Computed values

crystal  system  method  remark  interaction energy (1.1 Å apart) [eV]  interaction energy (1.2 Å apart) [eV]  interaction energy (1.3 Å apart) [eV]  interaction energy (1.4 Å apart) [eV]  interaction energy (1.5 Å apart) [eV]  interaction energy (1.6 Å apart) [eV]
an isolated pair of neutral Se and Pt atoms  lowest electronic state found, relative to the separate atoms  scalar-relativistic Hartree-Fock  not checked against measurements; lacks spin-orbit coupling, which matters here  134.3  83.28  51.54  31.53  18.80  10.69